First-principles data

| formula | symmetry | case | method | average DOS within approximately ±0.4 eV of the Fermi level [states/eV per atom] |
|---|---|---|---|---|
| hexagonal Pt₂Si₃ | No. 194 | Hᵢ× defect, supercell of 30 atoms | DFT-PBEsol | 0.260 |